First-principles data

HSE06 gives a titanium-on-aluminum substitution in CuAu-ordered Ga<sub>0.5</sub>Al<sub>0.5</sub>As (ordered alloy) a closest titanium–arsenic distance, charge state -1 of 2.54 angstrom and a displacement of Ti from the lattice site in charge state -1 of 0.01 angstrom.